Calculated properties

unsupported (110) nanosheet comprising 8 cationic layers of orthorhombic Pca21-ZrO₂, top and bottom surfaces each with 1 adsorbed NH₃ per 37 Å² cell, polar direction c | PBEsol on r2SCAN+rVV10 geometries (remark: not checked against measurements) | surface energy (mean of both faces, relative to the crystal and free NH3 at 0 K) 0.96 J/m2 | energy relative to the bulk monoclinic (P21/c) phase and free NH3 at 0 K 330.8 meV per cation | energy of the crystal that it was cut from relative to the bulk monoclinic (P21/c) phase 52.3 meV per cation | energy change from the bare film (per NH3 taken up, negative if favorable) -1.313 eV
free-standing (111) slab of monoclinic (P21/c) HfO₂ with 5 cation layers, O → 2 F substitution, 1 per 49 Å² on each side | r2SCAN on r2SCAN+rVV10 geometries (remark: not checked against measurements) | surface energy (mean of both faces, relative to the crystal and free HF and H2O at 0 K) 0.68 J/m2 | energy relative to the bulk monoclinic (P21/c) phase and free HF and H2O at 0 K 205.7 meV per cation | energy change from the bare film (per O replaced by 2 F, taking up HF and giving off H2O, negative if favorable) -2.454 eV | magnitude of the difference between its faces' vacuum levels 0.00 eV
unsupported (001) nanosheet comprising 3 cationic layers of orthorhombic Pca21-Hf₀.₅Zr₀.₅O₂, polar axis along c, alternating Hf and Zr planes, 2 H₂O adsorbed on each surface and 1 H⁺ transferred from the positive to the negative surface per 26 Å² cell | r2SCAN on r2SCAN+rVV10 geometries (remark: not checked against measurements) | surface energy (mean of both faces, relative to the crystal and free H2O at 0 K) -0.22 J/m2 | energy relative to the bulk monoclinic (P21/c) phase and free H2O at 0 K -68.2 meV per cation | energy of the crystal that it was cut from relative to the bulk monoclinic (P21/c) phase 55.3 meV per cation | energy change from the bare film (per cell, taking up H2O, negative if favorable) -8.331 eV